DFT results

Formula & Method & Remark & Result \\
\hline
gas-phase reaction Lu(OMe)3 → LuH(OMe)2 + HCHO & transition-state theory on ωB97M-V//PBE0-D3(BJ) & not checked against measurements; the saddle lies below the separated products & base-10 logarithm of the high-pressure limiting rate constant (in s⁻¹) at 200 °C -8.9; base-10 logarithm of the high-pressure limiting rate constant (in s⁻¹) at 300 °C -4.0; base-10 logarithm of the high-pressure limiting rate constant (in s⁻¹) at 400 °C -0.6 \\
the gas-phase reaction TiCl3(OtBu) → TiCl3(OH) + Me2C=CH2 & transition-state theory on ωB97M-V//PBE0-D3(BJ) & not checked against measurements & base-10 logarithm of the high-pressure limiting rate constant (in s⁻¹) at 300 °C -0.3; base-10 logarithm of the high-pressure limiting rate constant (in s⁻¹) at 400 °C 1.8 \\
gas-phase reaction AlH2Me → AlH + CH4 & transition-state theory on PBE0-D3(BJ) & not checked against measurements & base-10 logarithm of the high-pressure limiting rate constant (in s⁻¹) at 200 °C -19.1; base-10 logarithm of the high-pressure limiting rate constant (in s⁻¹) at 300 °C -13.4; base-10 logarithm of the high-pressure limiting rate constant (in s⁻¹) at 400 °C -9.4 \\